Computed values

At the DFT (r2SCAN) level, beryllium (Be) (No. 194) (in tension along [10-10], other stresses relaxed) shows a relative change in volume ΔV/V0 under 1% tensile strain of 0.9 %, a relative change in volume ΔV/V0 under 2.5% tensile strain of 2.3 %, a relative change in volume ΔV/V0 under 5% tensile strain of 4.7 %, a relative change in volume ΔV/V0 under 7.5% tensile strain of 6.9 %, a relative change in volume ΔV/V0 under 10% tensile strain of 9.3 % and a relative change in volume ΔV/V0 under 12.5% tensile strain of 11.5 %. According to DFT (r2SCAN), a lanthanum dopant on a hafnium site in ferroelectric orthorhombic hafnium(IV) oxide (net spin 1 μB at charge 0 and 0 μB at charge -1) (remark: the same atoms are lower as another defect; from an extrapolated curve; such values missed their lab check) has a reorganisation energy λ for q = 0, starting at the q = -1 equilibrium geometry of 0.69 eV and a SHR in charge state 0, from the geometry of charge state -1 of 21. At the HSE06 ΔSCF on r²SCAN+rVV10 geometries level, a B atom (in BCl2; bonded to 2 Cl, and to N of the surface) of reacted BCl3 (split into BCl2 (on N) and Cl (on Si)) on bare β-Si3N4(10-10) (coverage 0.76 per nm²) (remark: not checked against measurements; other products may be lower; less sure, as electrons probably drifted into a level that the hole pulls down) shows a ΔEB(B 1s) relative to B bound to 3 Cl in BCl3(g) of -2.16 eV. At the DFT-PBEsol level, the band of the antisymmetric C-H stretch of CH3 bonded to Si (2 modes per cell) at the reacting site after the step SiH3CH3(g) → SiH2CH3* + H* (at two bonded surface atoms (bare Ge and bare Ge)) on otherwise H-passivated (110) surface of Si (1.3 nm² cell) (remark: the product may have lower forms) shows a bond length averaged over the stretching bonds of 1.103 Å.